Calculated properties

[PET-OMat-S (machine-learned potential)] ordered Ga₀.₅Al₀.₅As (P3m1): E_form = -0.4 eV atom⁻¹
[PBE] nickel(II) telluride (NiTe) (R-3m) (remark: doubtful: it includes the strain energy of another functional's geometry): E_form = -0.1 eV atom⁻¹; vs measured: NiTe (NiAs type, P63/mmc): formation enthalpy -8.52 kcal/mol (298 K)
[PBE+D3(BJ)] Mo₂SSe₂Te (P3m1), ordering with P3m1 symmetry, 27% of pairs unlike: E_form = -0.6 eV atom⁻¹
[PBE] Ti5MnSb2 (I4/mcm): E_form = -0.4 eV atom⁻¹
[MACE-MPA-0 (machine-learned potential)] ordered Mg₀.₅Zn₀.₅O (Cm), ordering with Cm symmetry, 56% of pairs unlike: E_form = -2.2 eV atom⁻¹
[LDA] normal spinel zinc orthostannate (remark: doubtful: it includes the strain energy of another functional's geometry): E_form = -1.6 eV atom⁻¹
[PBE] platinum nickel lead silicide (PtNi₃PbSi) (P3m1) (remark: doubtful: it includes the strain energy of another functional's geometry): E_form = -0.1 eV atom⁻¹
[LDA] rubidium potassium aluminum bromide (RbKAl₂Br₈) (Cmmm): E_form = -1.6 eV atom⁻¹